Calculated properties

Q: What does HSE give for TiMg6O8 (No. 225) (-1.5% uniaxial strain parallel to [001])?
A: The mass density is 3.600 g/cm^3, the ⟨dNN⟩ is 2.014 Å, the shortest bond length from O to its first coordination sphere is 1.935 Å, the distance from O to its farthest first-shell neighbor is 2.121 Å and the average transverse strain is 0.416 %.

Task: estimate the r²SCAN result for W2TaC2 (No. 71).
Answer: mass density 15.84 g/cm^3, ⟨dNN⟩ 2.129 Å, lattice parameter a 3.022 Å, b-axis length 4.343 Å, c-axis lattice parameter 9.147 Å and avg. NN distance at the Ta site (4 neighbors) 2.171 Å

Task: estimate the GGA-PBEsol result for Cs2PbZn2Te4 (C2/m).
Answer: mass density 5.828 g/cm^3, ⟨dNN⟩ 2.948 Å, lattice parameter a 17.00 Å, b-axis length 4.486 Å, c-axis lattice parameter 8.830 Å and conventional unit-cell parameter β 109.5 °

Q: What does r²SCAN give for PtRh2W3 (No. 123)?
A: The mass density is 17.77 g/cm^3, the ⟨dNN⟩ is 2.729 Å, the lattice parameter a is 2.729 Å, the c-axis lattice parameter is 11.96 Å and the avg. NN distance at the W site (12 neighbors) is 2.759 Å.

Q: What does r²SCAN give for In3AlP3Bi (No. 160)?
A: The mass density is 5.172 g/cm^3, the ⟨dNN⟩ is 2.512 Å, the lattice parameter a is 8.454 Å, the c-axis lattice parameter is 10.48 Å and the avg. NN distance at the Bi site (4 neighbors) is 2.757 Å.

Task: estimate the r²SCAN result for In4Al3N2Sb5 (R3m).
Answer: mass density 5.238 g/cm^3, ⟨dNN⟩ 2.459 Å, lattice parameter a 4.190 Å, c-axis lattice parameter 73.64 Å and avg. NN distance at the N site (4 neighbors) 2.343 Å

Q: What does GGA-PBEsol give for NiMn3 (No. 221) (remark: doubtful)?
A: The mass density is 9.041 g/cm^3, the ⟨dNN⟩ is 2.439 Å, the lattice parameter a is 3.450 Å and the avg. NN distance at the Ni site (12 neighbors) is 2.439 Å.

Q: What does r²SCAN give for TaV4W (F-43m)?
A: The mass density is 10.87 g/cm^3, the ⟨dNN⟩ is 2.628 Å, the lattice parameter a is 7.029 Å and the avg. NN distance at the Ta site (16 neighbors) is 2.947 Å.

Task: estimate the HSE result for Mg6SO3Se2 (No. 1).
Answer: mass density 3.073 g/cm^3, ⟨dNN⟩ 2.110 Å, lattice parameter a 6.192 Å, b-axis length 6.220 Å, c-axis lattice parameter 6.412 Å and average bond length from S to its 4 closest atoms 2.407 Å

Q: What does r²SCAN give for NiIrScMg (No. 216)?
A: The mass density is 8.739 g/cm^3, the ⟨dNN⟩ is 2.703 Å, the lattice parameter a is 6.243 Å and the avg. NN distance at the Ir site (8 neighbors) is 2.703 Å.

Task: estimate the r²SCAN result for ordered Sc2S0.5Se2.5 (No. 12).
Answer: mass density 4.234 g/cm^3, ⟨dNN⟩ 2.630 Å, lattice parameter a 16.61 Å, b-axis length 3.817 Å, c-axis lattice parameter 7.737 Å and conventional unit-cell parameter β 104.0 °

Q: What does r²SCAN give for MgAgSr2 (No. 38)?
A: The mass density is 3.590 g/cm^3, the ⟨dNN⟩ is 3.168 Å, the lattice parameter a is 4.704 Å, the b-axis length is 4.831 Å, the c-axis lattice parameter is 12.52 Å and the avg. NN distance at the Mg site (2 neighbors) is 2.812 Å.

Task: estimate the r²SCAN result for AlGa3N3As (No. 156).
Answer: mass density 5.362 g/cm^3, ⟨dNN⟩ 1.987 Å, lattice parameter a 3.351 Å, c-axis lattice parameter 11.24 Å and avg. NN distance at the As site (4 neighbors) 2.341 Å

Q: What does r²SCAN+D3(BJ) give for NbOFBr2 (No. 5)?
A: The mass density is 4.106 g/cm^3, the ⟨dNN⟩ is 2.108 Å, the lattice parameter a is 12.53 Å, the b-axis length is 3.904 Å, the c-axis lattice parameter is 10.54 Å and the conventional unit-cell parameter β is 115.5 °.

Experiment gives AlBiO3 (perovskite, R3c) a density of 8.201 g/cm³ (from unit-cell volume).
Q: What does HSE give for AlBiO3 (No. 8)?
A: The mass density is 7.899 g/cm^3, the ⟨dNN⟩ is 1.903 Å, the lattice parameter a is 5.151 Å, the b-axis length is 5.131 Å, the c-axis lattice parameter is 4.520 Å and the conventional unit-cell parameter β is 92.19 °.

Q: What does HSE give for KAu3S2 (P-3m1)?
A: The mass density is 6.548 g/cm^3, the ⟨dNN⟩ is 2.565 Å, the lattice parameter a is 6.182 Å, the c-axis lattice parameter is 5.318 Å and the avg. NN distance at the K site (18 neighbors) is 3.970 Å.